Simulation summary

Compound; Space group; Case; Theory; Result; measured
MnP-type FeS; Pnma; -; r2SCAN+rVV10; "density ρ 5.05 g/cm^3; energy above the convex hull of competing phases 29 meV per atom; cohesive energy per atom 4.50 eV/atom"; "FeS (phase not stated): cohesive energy 792 kJ/mol (heats of formation); FeS (troilite, P-62c): density 4.7 g/cm³ (specific gravity of mineral)"
orthorhombic Tc2MnB; Cmcm, no. 63; (041) slab; r2SCAN; E_surf 2.60 J/m²; -
orthorhombic Fe3Co3C; Pbcm, no. 57; -; r2SCAN; "site magnetic moment (max.) 2.35 Bohr magnetons; μ0M 1.99 T; absolute DOS spin polarization at EF 62 %; min(E_non-FM) − EFM 29 meV per magnetic atom"; -
rhombohedral KCrH4; R-3m, no. 166; -; a learned potential, on a structure that the potential relaxed and DFT didn't; "MLIP-relaxed volume (no DFT relaxation) 11.74 Å^3/atom; energy of formation ΔEf from a machine-learned interatomic potential at the geometry optimized with that potential rather than DFT -0.030 eV/atom; energy relative to competing phases from a machine-learning potential, on a geometry optimized with the potential but not with DFT 95 meV per atom"; -
rhombohedral Y2In3N5; R3m, no. 160; -; r2SCAN; "density ρ 5.87 g/cm^3; energy above the convex hull of competing phases 331 meV per atom; cohesive energy per atom 4.45 eV/atom; Fermi-level density of states 0.10 per eV per atom"; -
spinel LiNi2O4; -; -; r2SCAN; "density ρ 4.87 g/cm^3; energy above the convex hull of competing phases 20 meV per atom; cohesive energy per atom 4.50 eV/atom; Fermi-level density of states 0.47 per eV per atom"; -
monoclinic SrCaMnGeO6; Pc, no. 7; -; r2SCAN; "density ρ 5.44 g/cm^3; energy above the convex hull of competing phases 69 meV per atom; cohesive energy per atom 5.30 eV/atom"; -
monoclinic Ge2Se5; C2/c, no. 15; -; r2SCAN+rVV10; cell volume per atom 26.9 Å^3/atom; -
monoclinic Cs3Ag3Bi2; C2/m, no. 12; -; r2SCAN; formation enthalpy -0.31 eV/atom; -
tetragonal NiPd6Sn; P4/mmm, no. 123; -; PBEsol; formation enthalpy -0.23 eV/atom; -
tetragonal Lu2O3; P42/nmc, no. 137; -; r2SCAN+rVV10; "density ρ 9.33 g/cm^3; cohesive energy per atom 7.28 eV/atom"; Lu2O3 (cubic, Ia-3): density 9.41 g/cm³ (298 K)
CuAl2O4; I41/amd; -; r2SCANh; formation enthalpy -2.58 eV/atom; CuAl2O4 (Fd-3m): formation enthalpy -1823 kJ/mol (298 K)
orthorhombic Cr3S4; Cmcm, no. 63; -; r2SCAN; "shear modulus 44 GPa; modulus of elasticity in tension 114 GPa"; -
tetragonal CaCuO2; I41/amd, no. 141; -; r2SCAN+U; density ρ 4.66 g/cm^3; -
tetragonal CsMoO3F; P-421m, no. 113; -; r2SCAN+rVV10; "density ρ 5.04 g/cm^3; energy above the convex hull of competing phases -14 meV per atom; cohesive energy per atom 5.17 eV/atom"; -
monoclinic TiWSn2; C2/m, no. 12; -; r2SCAN; formation enthalpy -0.14 eV/atom; -
monoclinic LaBiZnO4; P21/c, no. 14; -; r2SCAN+rVV10; formation enthalpy -2.29 eV/atom; -
orthorhombic AgBi2SbO6; Pbcn, no. 60; -; PET-MAD, harmonic, on a structure that the potential relaxed and DFT didn't; "wavenumber of the lowest-lying q = 0 optical phonon computed with an ML potential (negative for an unstable mode) 28 cm^-1; ML-potential frequency of the top Gamma-point phonon excluding the LO shift 709 cm^-1; minimum phonon frequency over cell-doubling q-points with a machine-learned interatomic potential (negative values denote imaginary frequencies) 23 cm^-1; imaginary soft-mode frequency from an ML potential (most negative value, 0 if none) 0 cm^-1; maximum phonon frequency (machine-learning potential) 715 cm^-1; MLIP-predicted mean phonon wavenumber 293 cm^-1"; -
tetragonal ZrO(C2O4); P4/nmm, no. 129; -; r2SCAN+rVV10; magnetization M 0.00 μB/atom; -
cubic MgMnNi4; F-43m, no. 216; (331) slab; r2SCAN; E_surf 2.00 J/m²; -
GaSn2Sb; Pmm2; -; r2SCAN+rVV10; "density ρ 5.63 g/cm^3; energy above the convex hull of competing phases 25 meV per atom; cohesive energy per atom 3.27 eV/atom; Fermi-level density of states 0.06 per eV per atom"; -
monoclinic TiTa2O7; P21/c, no. 14; spin-restricted; r2SCAN+rVV10; formation enthalpy -3.20 eV/atom; -
tetragonal SrCoP; I41md, no. 109; -; r2SCAN; magnetization M 0.00 μB/atom; -
trigonal Sc2Mg3Co3; P-3m1, no. 164; -; r2SCAN; formation enthalpy -0.12 eV/atom; -